DFT results

- oxygen vacancy near the interface between amorphous Al2O3 and ZnO(11-20), at a depth of 5.3 Å in amorphous Al2O3 from interface 2, 3-fold coordinated by Al: HISS (remark: one site in one model; shallow levels aren't counted; a nearby site is lower; a lower state of another sort isn't counted; a lower structure may be missing) stable charge state q for EF anywhere in the ZnO band gap 2 e